1. TaAs in P6̄m2: r2SCAN+rVV10 formation energy -0.66 eV per atom
2. CuScO in P3: r2SCAN meta-GGA formation energy -2.13 eV per atom
3. Si₄SO₁₀ in C2: r2SCAN+rVV10 formation energy -2.62 eV per atom
4. Ga₂V₄S₇ in R3m: r2SCAN meta-GGA formation energy -1.13 eV per atom
5. CoMnGaCrN₄ in Amm2: r2SCAN meta-GGA formation energy -0.33 eV per atom
6. V₇CrGa₄N₄ in P3̄m1: r2SCAN meta-GGA formation energy -0.81 eV per atom
7. Ga₄Al₂Te₃S₃ in Cmc2₁: r2SCAN+rVV10 formation energy -0.65 eV per atom
8. VWCu₂ in P2₁/m: r2SCAN meta-GGA formation energy -0.01 eV per atom
9. ScGaSb2 in P2/m: r2SCAN+rVV10 formation energy -0.43 eV per atom
10. Ni₂AlZr₂N₅ in R3m: r2SCAN meta-GGA formation energy -0.99 eV per atom
11. ZrBe2C2 in P-3m1: r2SCAN+rVV10 formation energy -0.51 eV per atom
12. Y4FeAs4O in I4mm: r2SCAN+rVV10 formation energy -1.85 eV per atom
13. PdIn₂GeTe₅ in P31m: r2SCAN+rVV10 formation energy -0.29 eV per atom
14. CTeO₅ in P4/nmm: r2SCAN+rVV10 formation energy -0.84 eV per atom
15. MnFeRu2 in Pmm2: r2SCAN meta-GGA formation energy -0.03 eV per atom
16. Zn₃TeS₂ in Cc: r2SCAN meta-GGA formation energy -0.80 eV per atom
17. Ti₂₄CrAl₇ in P6̄m2: r2SCAN meta-GGA formation energy -0.24 eV per atom
18. BiTaO₅ in Cc: r2SCAN meta-GGA formation energy -1.92 eV per atom
19. BaZrNbSe₅ in P1̄: r2SCAN meta-GGA formation energy -1.56 eV per atom
20. Nb₅CuB₃ in I4/mcm: r2SCAN meta-GGA formation energy -0.48 eV per atom
21. Li₅Mg₃GeN₅ in P1: r2SCAN meta-GGA formation energy -0.69 eV per atom
22. Zn₂MoO₅ in Pna2₁: r2SCAN meta-GGA formation energy -1.86 eV per atom
23. WRu₂₇Si₂₆ in Pm3̄m: r2SCAN meta-GGA formation energy -0.60 eV per atom
24. Mn₂WO₇ in P2₁/c: r2SCAN+U+rVV10 formation energy -1.90 eV per atom
25. Hf₇Ta₇O₁₂H₁₀ in P4̄m2: r2SCAN+rVV10 formation energy -1.99 eV per atom
26. MnFeO₃ in R3: r2SCAN meta-GGA formation energy -1.87 eV per atom
27. ordered Sn₀.₂₅Ge₀.₂₅Si₀.₅ in P1̄: r2SCAN meta-GGA formation energy 0.05 eV per atom
28. CaCu₆MnTc₈O₂₄ in R3: r2SCAN+U+rVV10 formation energy -1.57 eV per atom
29. Mn₂Rh₂S₅ in P6₃/mmc: r2SCAN+rVV10 formation energy -0.66 eV per atom
30. Mn₂Co₂Si in R3̄m: r2SCAN meta-GGA formation energy -0.29 eV per atom
31. NeRuAs₂ in P3̄m1, non-spin-polarized: r2SCAN+rVV10 formation energy 0.06 eV per atom
32. YMnTe₃ in P4/nmm: r2SCAN+rVV10 formation energy -0.99 eV per atom